When gaseous MoCl(CO)3 (name: tricarbonylchloromolybdenum) is calculated with ωB97X-D3(BJ), the largest angle subtended at Mo by C and Cl is 135 deg.